DFT results

1. grain-boundary diffusion of Nb in the bcc Mo Σ13 (431)[-111] symmetric tilt boundary: r²SCAN (remark: this method missed its lab check) segregation energy from the Mo lattice interior, most stable bulk site as reference (negative = stable segregation) -0.30 eV